{"compound": "bare hexagonal La2O3(0001)", "system": "ordered monolayer of the alcohol C8H18O (R-OH → RO* + H*, R = octyl, H* on a surface anion), 4.99 molecules per nm², 2 per cell", "method": "rev-vdW-DF2", "remark": "this kind of calculation missed its lab check; such tilts were far too large; includes a rearrangement of the surface", "average tilt of the tails away from the perpendicular to the surface [°]": 41.5}